* Mo3Cr [P4/mmm, No. 123], (110) face, 6.5 Å slab: DFT (LDA) calculated bandgap energy 0.00 eV
* Rb2NaMgF6 [Fm-3m], Sc substituting for Mg, 1 in 4: DFT-PBEsol N(E) within ~0.4 eV of EF 1.287 states/eV per atom
* NiCl2 [P63mc, No. 186], Al_Ni center, 1 of 18 replaced: vdW-DF2 net spin magnetic moment per cell 33 μB, maximum spin magnetic moment on a single atom 1.445 μB
* Ir2ZnGa [P4/mmm, No. 123], neutral O_i center, 32-atom supercell: DFT (r2SCAN) N(E) within ~0.4 eV of EF 0.293 states/eV per atom
* InAl3BAs5 [R3m, No. 160]: DFT-PBEsol (remark: without LO-TO splitting) highest-frequency Γ mode without LO–TO splitting 610 cm^-1
* Mn3Ga4 [R-3m, No. 166], (10-11) face, 3.5 Å slab: DFT-PBEsol magnetic moment per atom 1.30 Bohr magnetons per atom
* FePt2Ni2 [R3m, No. 160], (11-20) face, 6.6 Å slab: DFT (r2SCAN) calculated bandgap energy 0.00 eV
* TiSnS2Se2 [P-3m1], neutral Se vacancy, 54-atom cell: r2SCAN+D3(BJ) net spin magnetic moment per cell 0.000 μB, maximum spin magnetic moment on a single atom 0.066 μB